KGaTe2 (space group #140); r²SCAN+rVV10 with the gap of HSE06, with independent particles; k (film, λ = 248 nm): 1.32; film refractive index at 248 nm: 2.90